DFT results

r2SCAN meta-GGA gives an O atom (bonded to 2 In, 1 Ga and 1 Zn; 3.73 Å from the defect) at interstitial H (charge +1; as a hydroxyl; nearest metals Ga at 2.3 Å, Zn at 2.5 Å, Zn at 2.6 Å, Ga at 2.6 Å and Zn at 2.8 Å) in amorphous InGaZnO4 (cooled at 270 K/ps) (remark: not checked against measurements; a learned potential made the glass; includes a lasting rearrangement of the glass; without the cell's charged background, about 0.2 eV higher per unit of positive charge; with the core hole its sign may differ) an O 1s binding energy shift in the initial-state approximation, relative to the O mean in the pristine film of -0.15 eV and an initial-state O 1s core-level binding energy shift relative to the same atom in the defect-free structure of 0.02 eV.